We ran DFT (LDA) on PbTi$_{2}$GeO$_{6}$ (P4mm) and found that its direction-averaged hole mass m$_{h}$ (harmonic mean) is 0.524 m₀.
We ran PBE+D3 on As$_{4}$P$_{3}$Cl$_{3}$ (Pc) (biaxially strained by +0.75% in the (001) plane) and found that its direction-averaged hole mass m$_{h}$ (harmonic mean) is 1.337 m₀.
When NaLaTi$_{2}$O$_{6}$ (sodium lanthanum titanium oxide) (Pmm2) (P = 10 GPa) is calculated with DFT (PBE) (remark: doubtful), the direction-averaged hole mass m$_{h}$ (harmonic mean) is 1.153 m₀.
We ran r2SCAN+D3(BJ) on SrAl$_{2}$ZrO$_{6}$ (strontium aluminum zirconium oxide) (P4/mmm) and found that its direction-averaged hole mass m$_{h}$ (harmonic mean) is 0.815 m₀.
When Mg$_{3}$Cd$_{3}$S$_{4}$Se$_{2}$ (Cm) ([010]–[001] shear strain: +3.38%) is calculated with AM05, the direction-averaged hole mass m$_{h}$ (harmonic mean) is 0.495 m₀.
When InAl5N6 (Cm) (-1.2% biaxial strain in the (100) plane) is calculated with DFT (r2SCAN) (remark: doubtful), the direction-averaged hole mass m$_{h}$ (harmonic mean) is 1.045 m₀.
When WMoSe4 (P-3m1) (at 1.5 GPa) is calculated with DFT (LDA), the direction-averaged hole mass m$_{h}$ (harmonic mean) is 0.933 m₀.
When InGaSTe (Pmn21) is calculated with DFT (PBEsol), the direction-averaged hole mass m$_{h}$ (harmonic mean) is 0.373 m₀.
When BaSrHfSnO6 (P4/n) is calculated with DFT (PBEsol) (remark: doubtful), the direction-averaged hole mass m$_{h}$ (harmonic mean) is 1.370 m₀.
We ran PBE+D3(BJ) on GeSi3O8 (Cmmm) and found that its direction-averaged hole mass m$_{h}$ (harmonic mean) is 1.289 m₀.
When NaCaBr$_{3}$ (sodium calcium bromide) (Pm$\bar{3}$m) is calculated with TPSS, the direction-averaged hole mass m$_{h}$ (harmonic mean) is 1.433 m₀.
We ran PBE+D3(BJ) on ordered In$_{0.5}$Al$_{1.5}$O$_{3}$ (R3) and found that its direction-averaged hole mass m$_{h}$ (harmonic mean) is 2.129 m₀.
We ran GLLB-SC on HfTi3O8 (C2/m) (+3.6% shear strain between [001] and [010]) and found that its direction-averaged hole mass m$_{h}$ (harmonic mean) is 2.694 m₀.
When TiSiO$_{4}$ (F$\bar{4}$3m) is calculated with DFT (LDA) (remark: doubtful), the direction-averaged hole mass m$_{h}$ (harmonic mean) is 1.500 m₀.
When In$_{2}$AlGaSSe$_{3}$ (P3m1) (+1.6% [1$\bar{1}$00] uniaxial strain, lateral dimensions fixed) is calculated with PBE+D3(BJ), the direction-averaged hole mass m$_{h}$ (harmonic mean) is 0.227 m₀, the strain energy per atom is 1.482 meV/atom and the tension-positive uniaxial stress is 1.196 GPa.
We ran GLLB-SC on double perovskite Cs2AgInF6 (Fm-3m) (+1.5% uniaxial strain along [001]) (remark: doubtful) and found that its direction-averaged hole mass m$_{h}$ (harmonic mean) is 1.788 m₀.